Relaxed structures from a DFT study of an ordered monolayer of the aminosilane C22H49NSi (O-H* + R-SiMe2(NMe2) → O-SiMe2R* + HNMe2, R = octadecyl) on Si(111), with one OH on each top Si atom

They can include metastable forms, forms that only their symmetry keeps from distorting, and reference structures, such as a clean host or a free molecule. Many lattices were held, and may come from another functional. Learned potentials proposed many of the starting structures, and made any amorphous part.

A slab (40 C, 98 H, 7 O and 44 Si atoms), relaxed in rev-vdW-DF2 with the first 21 atoms held:
189
Lattice="-9.6092 9.9862 0 -5.7655 -3.3287 0 0 0 60" pbc="T T F"
H -3.844 -2.219 1
H -9.609 1.11 1
H -5.766 1.11 1
H -1.922 1.11 1
H -11.531 4.439 1
H -7.688 4.439 1
H -9.609 7.768 1
Si -3.844 -2.219 2.495
Si -9.609 1.11 2.495
Si -5.766 1.11 2.495
Si -1.922 1.11 2.495
Si -11.531 4.438 2.495
Si -7.687 4.438 2.495
Si -9.609 7.767 2.495
Si -7.687 0 3.28
Si -3.844 0 3.28
Si 0 0 3.28
Si -9.609 3.329 3.28
Si -5.766 3.329 3.28
Si -11.531 6.657 3.28
Si -7.687 6.657 3.28
Si -7.692 0.035 5.629
Si -3.825 -0.006 5.62
Si -9.579 3.33 5.65
Si -5.789 3.312 5.64
Si -11.531 6.651 5.638
Si -7.687 6.663 5.649
Si -9.606 9.971 5.628
Si -5.773 -1.106 6.337
Si -3.842 2.223 6.369
Si -5.746 5.542 6.384
Si -11.526 8.866 6.437
Si -13.454 5.557 6.464
Si -9.615 5.553 6.451
Si -7.692 2.219 6.56
Si -5.778 -1.126 8.659
Si -3.835 2.218 8.702
Si -5.726 5.505 8.72
Si -13.464 5.546 8.845
Si -9.619 5.547 8.822
Si -11.534 8.862 8.803
Si -7.684 2.197 9.004
Si -3.895 -2.185 9.549
Si -5.68 1.04 9.544
Si -1.924 1.125 9.485
Si -11.543 4.373 9.534
Si -7.66 4.497 9.585
Si -9.625 7.767 9.643
Si -9.654 1.025 9.671
O -4.094 -2.042 11.229
O -5.334 0.753 11.192
O -1.976 1.264 11.164
O -11.609 4.072 11.203
O -7.556 4.772 11.244
O -4.116 4.048 11.289
O -9.61 7.81 11.293
H -4.358 -1.124 11.478
H -6.985 5.542 11.46
H -1.146 1.047 11.631
H -4.81 1.468 11.609
H -11.775 4.839 11.787
H -7.247 1.672 12.5
H -8.285 3.115 12.606
H -12.101 6.919 12.657
Si -9.582 1.003 12.922
Si -9.814 7.826 12.943
C -8.097 2.121 13.041
H -5.606 -3.037 13.102
H -7.77 6.504 13.058
H -2.832 2.068 13.205
H -1.595 -0.096 13.315
H -11.254 2.797 13.335
H -10.97 5.65 13.306
H -6.246 4.506 13.405
C -11.268 6.71 13.353
C -10.175 9.563 13.532
H -5.33 1.634 13.581
H -13.274 4.84 13.589
C -5.35 5.089 13.674
C -8.179 7.295 13.705
C -3.453 2.721 13.844
H -7.79 2.257 14.092
C -4.657 1.946 14.398
H -8.802 4.879 14.425
H -11.64 6.894 14.377
H -3.615 0.057 14.603
H -10.045 9.59 14.626
H -8.563 -0.31 14.69
H -6.065 -0.429 14.763
H -5.273 5.095 14.773
H -5.273 2.611 15.034
C -4.279 0.705 15.209
C -8.124 6.795 15.16
C -8.881 5.476 15.355
H -7.063 6.647 15.44
H -9.959 5.68 15.491
C -5.494 -0.109 15.658
H -9.382 2.891 15.653
H -4.43 -1.972 15.889
H -8.513 7.561 15.857
H -1.173 0.919 16.008
H -3.683 1.009 16.093
H -6.181 0.537 16.241
H -7.367 4.272 16.34
C -5.123 -1.341 16.482
C -8.412 4.597 16.515
C -9.328 3.381 16.641
H -4.269 4.059 16.726
H -11.323 8.57 16.746
C -6.324 -2.189 16.9
H -10.359 3.734 16.852
H -14.722 6.011 16.991
H -4.552 -1.032 17.38
H -7.937 1.928 17.456
H -8.403 5.173 17.461
H -6.984 -1.606 17.572
H -11.932 6.186 17.565
C -9.764 9.817 17.581
C -9.966 1.199 17.729
C -8.943 2.334 17.683
C -10.912 8.822 17.745
H -5.219 1.996 17.828
H -5.203 4.957 17.927
H -9.631 7.089 17.941
H -2.136 -0.686 18.298
H -2.954 2.94 18.513
H -12.593 3.841 18.539
C -10.496 7.539 18.465
C -11.615 6.504 18.579
H -15.08 6.706 18.569
H -8.866 2.805 18.682
C -5.027 2.401 18.841
C -3.91 3.44 18.76
H -6.213 -0.056 18.913
H -10.322 4.805 18.951
H -12.507 6.975 19.039
H -5.967 2.901 19.147
H -3.832 0.702 19.436
C -11.216 5.278 19.401
C -12.327 4.237 19.54
H -10.131 7.794 19.479
H -7.509 4.898 19.666
C -4.73 1.244 19.792
H -3.763 3.902 19.756
C -5.895 0.263 19.923
H -1.372 1.126 19.931
H -13.243 4.73 19.922
H -11.033 2.592 20.102
H -4.714 -1.51 20.287
H -6.767 0.785 20.361
H -10.901 5.609 20.409
C -6.187 6.414 20.473
C -7.29 5.37 20.645
H -2.182 -1.108 20.843
C -5.561 -0.973 20.758
H -4.465 1.64 20.793
C -6.739 -1.932 20.927
H -8.222 2.747 20.856
H -8.227 5.874 20.954
H -9.394 9.589 21.165
H -5.991 3.796 21.371
H -7.564 -1.412 21.45
H -11.691 3.499 21.465
C -0.615 0.12 21.688
C -6.938 4.288 21.666
H -12.578 6.616 21.729
C -1.791 -0.843 21.844
H -5.198 -0.657 21.756
C -8.026 3.228 21.835
H -8.965 0.588 22.045
H -8.977 3.718 22.124
H -10.207 7.354 22.094
H -2.621 -0.325 22.362
H -6.729 1.665 22.573
H -6.737 4.765 22.645
C -11.048 7.866 22.604
H -5.987 -2.944 22.688
C -12.223 6.897 22.738
C -7.68 2.15 22.863
C -8.776 1.095 23.006
H -11.018 5.111 23.083
H -13.07 7.418 23.221
H -9.727 1.551 23.327
C -11.875 5.639 23.533
H -12.721 4.935 23.573
H -10.673 8.13 23.613
H -8.508 0.322 23.744
H -7.491 2.629 23.841
H -11.597 5.891 24.57

A slab (40 C, 98 H, 7 O and 44 Si atoms), relaxed in rev-vdW-DF2 with the first 21 atoms held:
189
Lattice="-9.6092 9.9862 0 -5.7655 -3.3287 0 0 0 60" pbc="T T F"
H -3.844 -2.219 1
H -9.609 1.11 1
H -5.766 1.11 1
H -1.922 1.11 1
H -11.531 4.439 1
H -7.688 4.439 1
H -9.609 7.768 1
Si -3.844 -2.219 2.495
Si -9.609 1.11 2.495
Si -5.766 1.11 2.495
Si -1.922 1.11 2.495
Si -11.531 4.438 2.495
Si -7.687 4.438 2.495
Si -9.609 7.767 2.495
Si -7.687 0 3.28
Si -3.844 0 3.28
Si 0 0 3.28
Si -9.609 3.329 3.28
Si -5.766 3.329 3.28
Si -11.531 6.657 3.28
Si -7.687 6.657 3.28
Si -7.68 -0.01 5.618
Si -3.85 0.023 5.62
Si -5.741 3.347 5.648
Si -11.531 6.627 5.623
Si -15.344 6.664 5.63
Si -9.626 3.329 5.655
Si -7.682 6.647 5.657
Si -11.53 8.87 6.292
Si -5.759 -1.095 6.424
Si -7.675 2.215 6.355
Si -3.825 2.231 6.465
Si -13.448 5.534 6.469
Si -5.776 5.549 6.523
Si -9.614 5.552 6.467
Si -11.542 8.832 8.593
Si -7.668 2.168 8.678
Si -5.767 -1.076 8.785
Si -3.793 2.203 8.847
Si -9.642 5.537 8.848
Si -13.464 5.533 8.852
Si -5.787 5.52 8.935
Si -3.841 -2.181 9.497
Si -1.857 0.998 9.482
Si -9.686 7.79 9.549
Si -9.554 1.108 9.601
Si -5.745 1.152 9.59
Si -7.76 4.323 9.554
Si -11.551 4.439 9.714
O -1.653 0.547 11.105
O -3.841 -1.977 11.17
O -5.706 1.329 11.226
O -8.005 3.871 11.177
O -9.956 7.929 11.219
O -9.335 1.198 11.275
O -11.472 4.534 11.376
H -10.276 8.839 11.437
H -8.911 2.057 11.513
H -12.602 7.794 11.606
H -1.577 1.256 11.776
H -8.211 4.592 11.805
H -8.345 6.516 12.324
H -3.425 0.169 12.548
H -7.598 -0.38 12.586
H -6.041 -1.333 12.747
H -13.802 6.248 12.831
Si -5.636 1.057 12.862
Si -12.061 4.435 12.935
H -6.989 5.403 12.854
C -7.517 6.351 13.036
C -6.645 -0.491 13.134
C -3.873 0.723 13.391
H -5.754 3.452 13.362
H -3.331 1.683 13.462
H -7.379 2.729 13.525
C -12.933 6.005 13.46
H -12.249 6.87 13.48
H -10.027 2.109 13.647
C -6.309 2.57 13.723
H -9.733 4.605 13.818
H -1.922 -1.079 13.863
H -7.952 6.304 14.047
H -6.875 -0.697 14.188
C -10.665 4.124 14.17
C -10.401 2.655 14.535
H -13.293 5.854 14.493
H -4.313 -0.986 14.676
C -3.656 -0.093 14.677
C -2.204 -0.569 14.807
H -6.158 2.497 14.814
H -5.585 5.487 14.811
H -1.528 0.304 14.88
H -8.689 0.592 14.931
H -10.055 7.302 14.94
H -10.949 4.679 15.088
H -8.504 3.074 15.491
H -3.938 0.496 15.572
C -9.412 2.475 15.689
C -9.015 1.013 15.903
C -10.16 7.83 15.909
H -9.392 8.628 15.904
H -7.161 -1.004 16.042
H -8.442 5.615 16.003
H -12.316 7.668 15.978
C -11.549 8.467 15.975
H -4.138 3.752 16.203
H -7.038 1.464 16.647
H -9.852 2.888 16.619
H -5.296 -2.438 16.882
H -2.058 -0.976 16.933
C -7.897 0.823 16.929
C -8.495 6.19 16.948
H -7.709 6.969 16.883
C -7.415 -0.623 17.048
H -6.758 4.023 17.041
H -10.651 6.075 17.078
C -9.867 6.858 17.051
H -2.474 2.063 17.41
H -5.413 -0.064 17.642
H -13.063 5.97 17.82
C -5.603 -2.197 17.92
H -8.23 1.188 17.92
H -6.027 5.356 17.947
C -6.193 -0.788 17.95
C -6.815 4.578 17.999
H -9.941 7.396 18.016
H -5.101 2.382 18.092
C -8.183 5.25 18.111
H -0.621 0.397 18.187
H -8.967 4.471 18.17
H -3.625 -1.635 18.594
C -13.424 6.209 18.841
C -4.41 -2.37 18.857
H -11.363 4.305 18.908
H -6.46 -0.523 18.993
C -5.152 2.944 19.047
H -4.361 3.717 18.987
H -3.443 0.761 19.118
H -14.223 5.476 19.062
H -8.239 5.813 19.063
H -7.307 2.856 19.211
C -6.514 3.627 19.156
H -11.46 6.72 19.595
C -12.285 6.026 19.843
H -4.723 -2.124 19.89
C -11.746 4.598 19.906
H -2.697 2.103 19.995
H -9.711 2.71 19.999
H -1.719 -0.811 20.076
C -3.478 1.322 20.073
H -12.58 3.904 20.128
H -6.567 4.187 20.11
C -4.842 1.997 20.205
H -5.633 1.226 20.271
H -9.82 5.121 20.741
H -12.638 6.323 20.849
H -0.988 0.562 20.916
C -10.645 4.413 20.949
C -1.734 -0.249 21.031
H -8.036 1.129 21.041
C -10.087 2.992 21.003
H -9.539 7.639 20.957
C -3.117 0.374 21.217
H -10.908 2.283 21.229
H -4.883 2.56 21.157
H -3.878 -0.426 21.293
H -8.792 9.031 21.747
H -8.156 3.532 21.812
H -11.041 4.689 21.946
C -9.512 8.207 21.907
H -6.325 -0.486 22.045
C -8.969 2.812 22.029
C -8.395 1.396 22.055
H -3.153 0.923 22.177
C -10.895 8.811 22.161
H -9.203 0.676 22.289
H -11.634 7.997 22.292
H -6.45 1.934 22.823
H -8.022 6.875 22.793
H -9.349 3.074 23.035
C -9.011 7.303 23.031
H -1.271 -0.614 23.116
C -6.684 -0.208 23.051
C -7.252 1.211 23.055
H -9.703 6.464 23.207
H -7.451 -0.943 23.344
H -5.837 -0.311 23.746
H -8.916 7.862 23.976
H -7.611 1.466 24.069

A slab (40 C, 98 H, 7 O and 44 Si atoms), relaxed in rev-vdW-DF2 with the first 21 atoms held:
189
Lattice="-9.6092 9.9862 0 -5.7655 -3.3287 0 0 0 60" pbc="T T F"
H -3.844 -2.219 1
H -9.609 1.11 1
H -5.766 1.11 1
H -1.922 1.11 1
H -11.531 4.439 1
H -7.688 4.439 1
H -9.609 7.768 1
Si -3.844 -2.219 2.495
Si -9.609 1.11 2.495
Si -5.766 1.11 2.495
Si -1.922 1.11 2.495
Si -11.531 4.438 2.495
Si -7.687 4.438 2.495
Si -9.609 7.767 2.495
Si -7.687 0 3.28
Si -3.844 0 3.28
Si 0 0 3.28
Si -9.609 3.329 3.28
Si -5.766 3.329 3.28
Si -11.531 6.657 3.28
Si -7.687 6.657 3.28
Si -7.704 -0.003 5.617
Si -3.837 0.035 5.622
Si -15.355 6.647 5.63
Si -11.532 6.64 5.631
Si -9.621 3.334 5.652
Si -5.735 3.339 5.655
Si -7.682 6.648 5.653
Si -5.765 -1.093 6.337
Si -1.931 -1.113 6.353
Si -7.675 2.219 6.368
Si -3.826 2.228 6.519
Si -13.446 5.535 6.466
Si -9.614 5.557 6.464
Si -5.772 5.55 6.501
Si -5.763 -1.059 8.657
Si -7.656 2.178 8.696
Si -11.549 8.856 8.682
Si -13.458 5.53 8.848
Si -9.627 5.544 8.843
Si -3.778 2.211 8.935
Si -5.773 5.529 8.9
Si -3.896 -2.18 9.466
Si -1.79 1.047 9.528
Si -7.732 4.346 9.55
Si -9.553 1.142 9.626
Si -5.75 1.114 9.592
Si -9.672 7.789 9.571
Si -11.533 4.435 9.694
O -4.189 -1.974 11.126
O -1.361 0.774 11.154
O -5.833 1.067 11.229
O -7.926 3.944 11.188
O -9.404 1.299 11.3
O -9.879 7.911 11.251
H -6.278 -2.118 11.395
O -11.436 4.485 11.354
H -8.933 2.132 11.536
H -10.248 8.794 11.49
H -8.041 4.686 11.815
H -13.178 7.598 11.756
H -3.45 -0.088 12.448
H -8.271 6.548 12.449
Si -5.56 1.062 12.872
Si -11.943 4.448 12.939
H -13.747 6.167 12.877
H -5.39 3.526 12.975
H -6.942 5.427 13.04
H -3.14 1.494 13.135
H -7.749 -0.031 13.22
C -3.78 0.602 13.244
C -7.435 6.406 13.157
H -12.118 6.929 13.17
H -6.438 -1.235 13.351
C -12.775 6.068 13.388
C -5.946 2.764 13.546
H -7.022 2.991 13.479
C -6.726 -0.2 13.594
H -9.563 4.541 13.681
H -10.058 2.076 13.767
H -11.411 8.88 13.862
C -10.504 4.173 14.13
H -7.859 6.437 14.174
H -12.98 6.087 14.472
C -3.533 -0.062 14.611
C -10.329 2.726 14.62
H -5.64 2.837 14.605
H -4.206 -0.934 14.731
H -6.734 -0.111 14.691
C -2.086 -0.543 14.774
H -1.405 0.328 14.805
H -10.691 4.833 15.002
H -5.527 5.665 14.998
H -9.959 7.336 15.028
H -8.918 0.501 15.207
H -3.787 0.632 15.438
H -8.318 2.996 15.374
C -9.278 2.566 15.72
H -12.233 7.766 16.032
C -10.074 7.894 15.98
C -11.455 8.555 15.995
H -9.291 8.678 15.968
C -9.058 1.105 16.122
H -8.379 5.67 16.166
H -7.364 -1.073 16.315
H -6.976 1.425 16.585
H -9.578 3.16 16.607
H -4.204 4.039 16.611
H -1.969 -0.839 16.922
C -7.849 0.909 17.036
H -7.658 7.036 17.036
H -5.387 -2.448 17.083
C -8.451 6.264 17.098
H -10.613 6.171 17.177
C -9.82 6.947 17.153
C -7.475 -0.553 17.285
H -6.766 4.059 17.263
H -5.407 -0.037 17.655
H -2.536 2.259 17.806
H -8.025 1.417 18.006
H -13.093 6.007 18.02
C -5.634 -2.132 18.117
C -6.18 -0.706 18.086
H -6.01 5.412 18.121
H -9.915 7.507 18.104
C -6.81 4.648 18.201
H -5.126 2.446 18.345
C -8.168 5.347 18.288
H -8.967 4.583 18.36
H -0.657 0.504 18.471
H -3.617 -1.571 18.671
C -4.399 -2.28 19.006
C -13.433 6.291 19.036
H -6.344 -0.351 19.123
H -11.365 4.386 19.124
H -4.362 3.787 19.211
H -8.222 5.934 19.226
C -5.163 3.026 19.288
H -14.237 5.578 19.301
H -3.467 0.84 19.382
C -6.516 3.73 19.388
H -7.319 2.972 19.472
H -11.455 6.814 19.747
H -4.664 -1.978 20.039
C -12.279 6.13 20.026
C -11.745 4.701 20.117
H -2.711 2.185 20.248
H -9.712 2.812 20.235
C -3.496 1.408 20.332
H -6.556 4.32 20.325
H -1.736 -0.727 20.35
H -12.581 4.015 20.356
H -5.652 1.326 20.538
C -4.857 2.092 20.461
H -9.814 5.231 20.943
H -12.617 6.455 21.029
H -1.005 0.653 21.179
C -10.091 3.106 21.234
C -10.642 4.529 21.162
C -1.751 -0.157 21.3
H -8.054 1.232 21.295
H -9.548 7.731 21.258
H -4.892 2.668 21.406
C -3.136 0.467 21.481
H -10.916 2.405 21.465
H -3.895 -0.334 21.561
H -8.158 3.642 22.047
H -8.806 9.131 22.038
H -11.036 4.821 22.155
C -9.529 8.31 22.2
H -6.364 -0.389 22.31
C -8.414 1.509 22.307
C -8.977 2.93 22.267
H -3.172 1.021 22.439
C -10.914 8.914 22.44
H -9.23 0.798 22.542
H -11.653 8.1 22.575
H -6.468 2.037 23.079
H -8.042 7.001 23.128
C -6.72 -0.103 23.315
C -7.277 1.321 23.311
H -9.36 3.204 23.269
C -9.04 7.418 23.34
H -1.297 -0.502 23.389
H -9.726 6.572 23.506
H -7.494 -0.83 23.611
H -5.873 -0.21 24.012
H -7.637 1.583 24.323
H -8.973 7.983 24.284

A slab (14 H, 7 O and 42 Si atoms), relaxed in rev-vdW-DF2 with the first 21 atoms held:
63
Lattice="-9.6092 9.9862 0 -5.7655 -3.3287 0 0 0 60" pbc="T T F"
H -3.844 -2.219 1
H -9.609 1.11 1
H -5.766 1.11 1
H -1.922 1.11 1
H -11.531 4.439 1
H -7.688 4.439 1
H -9.609 7.768 1
Si -3.844 -2.219 2.495
Si -9.609 1.11 2.495
Si -5.766 1.11 2.495
Si -1.922 1.11 2.495
Si -11.531 4.438 2.495
Si -7.687 4.438 2.495
Si -9.609 7.767 2.495
Si -7.687 0 3.28
Si -3.844 0 3.28
Si 0 0 3.28
Si -9.609 3.329 3.28
Si -5.766 3.329 3.28
Si -11.531 6.657 3.28
Si -7.687 6.657 3.28
Si -7.683 0 5.636
Si -3.84 0.004 5.636
Si -9.604 3.333 5.635
Si -5.759 3.329 5.635
Si -15.368 6.659 5.636
Si -11.526 6.656 5.636
Si -7.684 6.66 5.637
Si -5.763 -1.107 6.429
Si -1.92 -1.107 6.419
Si -7.685 2.222 6.423
Si -3.841 2.222 6.439
Si -13.45 5.551 6.435
Si -9.606 5.551 6.437
Si -5.763 5.551 6.421
Si -5.761 -1.139 8.79
Si -7.684 2.19 8.781
Si -3.839 2.19 8.805
Si -13.45 5.52 8.8
Si -9.604 5.519 8.802
Si -5.759 5.518 8.779
Si -11.528 8.846 8.775
Si -9.606 1.083 9.57
Si -5.77 1.075 9.572
Si -1.915 1.067 9.567
Si -11.53 4.399 9.571
Si -7.677 4.402 9.566
Si -13.448 7.739 9.57
Si -9.614 7.738 9.573
O -7.65 4.26 11.25
O -5.785 0.945 11.255
O -1.896 0.907 11.25
O -9.604 0.987 11.255
O -11.526 4.245 11.254
O -13.438 7.629 11.254
O -9.632 7.63 11.256
H -3.812 -1.506 11.733
H -9.608 1.843 11.724
H -5.846 1.79 11.742
H -7.572 5.1 11.743
H -9.703 8.481 11.731
H -1.869 1.743 11.754
H -11.53 5.082 11.756
